orthorhombic Mg2N3Nb (space group Amm2, #38) by r2SCAN → density 2.81 g/cc, ΔE vs. competing phases 359 meV/atom, cohesive energy (E_coh) 4.92 eV/atom
monoclinic Cd4Hg3I2Te6 (space group Cm, #8) by r²SCAN+rVV10 → density 6.43 g/cc, cohesive energy (E_coh) 2.07 eV/atom